Computed values

According to DFT-r2SCAN, CsAgLi2Sn2S4 (Cm, monoclinic) has a static dielectric constant of 10.1.